{"compound": "PdAu2Ga6", "space_group": "Immm", "method": "r²SCAN", "V/N [Å³ per atom]": 18.4}